| formula | system | method | remark | result |
|---|---|---|---|---|
| RhAl(110)/O-terminated α-quartz SiO2(0001) coincidence interface with Mn substituted on Al sites | solute coverage 1 atom per 1.25 nm², 10:6 coincidence cell, 0° rotation, SiO2 strained 0.9% and -1.1% | DFT-r2SCAN | not checked against measurements; an idealized interface, with no sites tried inside the SiO2; the partner has distorted; the conductor would break within itself first; the fracture surfaces are metastable; the bare oxygen-rich face may have a lower form | surface segregation energy of a substitutional solute from bulk RhAl onto the RhAl fracture surface (< 0 when bound) -0.49 eV |
| Ga-Zn-O in the amorphous phase (Ga:Zn at. ratio 1:2) | O atom (bonded to 1 Ga and 3 Zn; 3.82 Å from the defect) at an O vacancy holding one H (charge -1; as H on metal; the missing O was bonded to 2 Ga and 1 Zn; nearest metals Zn at 1.8 Å, Ga at 1.9 Å, Ga at 2.1 Å, Zn at 2.7 Å and Ga at 3.4 Å) | HSE06 on r²SCAN geometries | such values missed their lab check; a learned potential made the glass; metals trap two of the electrons, and in HSE06 such forms are almost never as stable as charge +1 | ¹⁷O QCC (C_Q) 2.39 MHz |